Simulation summary

Y3CuZn2 (P4/mmm), (101) surface, 13.2 Å film by DFT-PBEsol => vacuum work function 3.40 eV
B2 Cr1 Nb2 (P4/mbm, no. 127) by MACE-MPA-0 (machine-learned potential) => atomic volume 11.5 Å³ per atom